{"formula": "Cu6ZnO8", "sg": "Fm-3m", "case": "(331) surface", "xc": "r2SCAN meta-GGA", "surface formation energy [J/m2]": 0.9}
{"formula": "corundum-type V2O3(10-14) surface", "xc": "r2SCAN meta-GGA", "surface formation energy [J/m2]": 1.6}
{"formula": "orthorhombic HfAs2(102) surface", "sg": "#62", "xc": "r2SCAN meta-GGA", "surface formation energy [J/m2]": 1.1}
{"formula": "tetragonal LiLaPd6B(201) surface", "sg": "#129", "xc": "r2SCAN meta-GGA", "surface formation energy [J/m2]": 1.4}
{"formula": "tetragonal Zn2BPN4(102) surface", "sg": "#82", "xc": "r2SCAN meta-GGA", "surface formation energy [J/m2]": 2.1}
{"formula": "tetragonal Ti5TcO12(110) surface", "sg": "#113", "xc": "r2SCAN meta-GGA", "surface formation energy [J/m2]": 0.8}
{"formula": "tetragonal Ta4FeSi(201) surface", "sg": "#124", "xc": "r2SCAN meta-GGA", "surface formation energy [J/m2]": 2.9}
{"formula": "quartz-type BPO4(01-12) surface", "xc": "r2SCAN meta-GGA", "surface formation energy [J/m2]": 1.1}
{"formula": "half-Heusler ZrCoBi(111) surface", "case": "no spin", "xc": "r2SCAN meta-GGA", "remark": "may be polar", "surface formation energy [J/m2]": 1.7}
{"formula": "cubic BaTiO3(110) surface", "sg": "#221", "xc": "r2SCAN+rVV10", "surface formation energy [J/m2]": 1.4}
{"formula": "NaLi15O8", "sg": "F-43m", "case": "(331) surface", "xc": "r2SCAN meta-GGA", "surface formation energy [J/m2]": 0.7}
{"formula": "SiSe2", "sg": "I-42d", "case": "(112) surface", "xc": "r2SCAN meta-GGA", "surface formation energy [J/m2]": 0.6}
{"formula": "cubic Ag3TaTe4(311) surface", "sg": "#215", "xc": "r2SCAN+rVV10", "remark": "may be polar", "surface formation energy [J/m2]": 0.6}
{"formula": "orthorhombic TiNb3S6(210) surface", "sg": "#51", "xc": "r2SCAN+rVV10", "surface formation energy [J/m2]": 1.3}
{"formula": "hexagonal Ba3Sr3Bi2N2(11-20) surface", "sg": "#194", "xc": "r2SCAN+rVV10", "surface formation energy [J/m2]": 0.7}
{"formula": "orthorhombic Tl2ZnO2(101) surface", "sg": "#72", "xc": "r2SCAN meta-GGA", "remark": "perhaps lowered by a distortion", "surface formation energy [J/m2]": 0.1}